First-principles data

Within PBEsol, an Ir-for-Ru substitution (Ir_Ru) in marcasite-type RuAs₂ (substituted fraction x = 1/8) is found to have a lattice parameter along the a axis of 5.436 Å, a lattice parameter b of 6.166 Å, a unit-cell parameter c of 2.980 Å, a mean dopant–neighbour distance over the 6 closest atoms of 2.484 Å and a volume change per atom of 0.421 %.